Calculations on C4Si3Zr (space group P3m1) with PBEsol yield a theoretical band-gap energy of 0.8 eV.